{"compound": "perovskite CaTiO3 with 2 K for Ca and 1 O vacancy in 8 formula units", "system": "lowest arrangement found, stress-free, space group Pm, pseudocubic axes a ≤ b ≤ c", "method": "GGA-PBEsol", "remark": "not checked against measurements", "cell length a [Å]": 3.822, "b [Å]": 3.828, "lattice parameter c [Å]": 3.845, "V/Z [Å³]": 56.26}
{"compound": "Sn_Zn defect near the interface between amorphous Al2O3 and the amorphous InGaZn4O7 beneath it", "system": "at a depth of 1.4 Å in amorphous InGaZn4O7 from interface 2, 4-fold coordinated by O", "method": "HISS", "remark": "one site in one model; shallow levels aren't counted; includes a wider rearrangement of the stack", "stable charge state q at EF = EV (amorphous InGaZn4O7) [e]": 2, "stable charge q with the Fermi energy at the amorphous InGaZn4O7 conduction-band edge [e]": 0.00}
{"compound": "(100) silicon substrate, originally bare with buckled dimers in a p(2×2) pattern, that has taken up 0.8 × 10¹⁴ HBr/cm²", "system": "recoil ejection of H from the surface, 1.18 nm² slab at 0 K, H launched along the outward normal from 0.63 Å below the top atom, 1 bond to substrate Si", "method": "PBEsol on r2SCAN geometries", "remark": "the same calculation in r2SCAN missed its lab check on differences between elements' cohesive energies", "unrelaxed removal energy of neutral H (all atoms fixed) [eV]": 3.47}
{"compound": "WCl3(NH2)⁻ + Cl dissociation channel of electron attachment to an isolated WCl4(NH2) molecule", "method": "CCSD(T)//ωB97X-D3(BJ)", "remark": "not checked against measurements", "thermodynamic energy threshold E_thr at 0 K [eV]": 1.33}